Simulation summary

Within PBEsol, W₂CrMo₃ in Amm2 is found to have a longitudinal acoustic velocity (polycrystalline average) of 5.949 km/s, a transverse wave speed c_T in a polycrystalline solid of 3.169 km/s and a Debye characteristic temperature from elastic data of 429.1 K. Within PBEsol, TiRu₂IrAl₂ in Cmmm is found to have a longitudinal acoustic velocity (polycrystalline average) of 6.271 km/s, a transverse wave speed c_T in a polycrystalline solid of 3.481 km/s and a Debye characteristic temperature from elastic data of 483.9 K. SnCSi₆ in Pmm2 was studied in GFN1-xTB (tight binding), where its longitudinal acoustic velocity (polycrystalline average) equals 6.839 km/s, its transverse wave speed c_T in a polycrystalline solid equals 3.623 km/s and its Debye characteristic temperature from elastic data equals 448.2 K. Within PET-MAD-S 1.6 (machine-learned potential), K₂SBr₆ in Fm-3m is found to have a longitudinal acoustic velocity (polycrystalline average) of 2.663 km/s, a transverse wave speed c_T in a polycrystalline solid of 1.435 km/s and a Debye characteristic temperature from elastic data of 152.6 K.